r2SCAN meta-GGA predicts that ScZnIn (#194) has a heat of formation of -0.44 eV atom⁻¹.
r2SCAN meta-GGA predicts that Ag₂Au₅Ge₂ (#2) has an ε2^inter(0.5 eV) of 91, an ε2^inter(0.75 eV) of 75, an ε2^inter(1 eV) of 64, an ε2^inter(1.25 eV) of 46, an ε2^inter(1.5 eV) of 35 and an ε2^inter(2 eV) of 22.
r2SCAN meta-GGA gives Ba₃Cu₂Ga₂ (#12) a heat of formation of -0.21 eV atom⁻¹.
r2SCAN meta-GGA gives Y₄Pd₃Si (#25) a modulus of elasticity in shear of 26.9 GPa, a Young modulus of 73.3 GPa, a Poisson coefficient of 0.36, a mass density of 6.48 g/cm3, a bulk modulus (K) of 88.1 GPa and an A^U of 0.53.
r2SCAN meta-GGA gives Sc₃Ir (#62) a nearest-neighbour Sc–Ir distance of 2.58 Å.
r²SCAN+rVV10 predicts that Cs₂Ga₆Ge₃S₁₄ (#164) has an electron density-of-states effective mass of 0.99 m_0, a conduction-band effective DOS at 300 K of 2.5e+19 per cm³, an energy of the next conduction band above the lowest one of 0.06 eV, a hole mass of 2.1 m_0, a density-of-states mass md* for holes of 2.8 m_0 and an effective DOS Nv (T = 300 K) of 1.1e+20 per cm³.
HSE06 hybrid DFT predicts that ZnNi₂F₆ (#136) has a theoretical min. direct gap of 6.02 eV.
r²SCAN+rVV10 predicts that La5AsS5 (C2/m) has an elastic constant C44 of 20.1 GPa, an elastic constant C55 of 47.2 GPa, an elastic constant C66 of 22.2 GPa, an elastic constant C15 of -15.7 GPa, an elastic constant C25 of 1.7 GPa and an elastic constant C35 of 20.9 GPa.